When rhombohedral Ga28As6P21N [#146] is calculated with r2SCANh, the volume is 20.2 Å³ per atom. When hexagonal Zr36OsAu17C18 [#187] is calculated with DFT (r2SCAN), the volume is 16.9 Å³ per atom. When orthorhombic CdV2O4(OH)2 [#62] is calculated with DFT (r2SCAN), the volume is 10.3 Å³ per atom. When Pt2FeAl [P4/mmm] is calculated with DFT (r2SCAN), the volume is 14.1 Å³ per atom.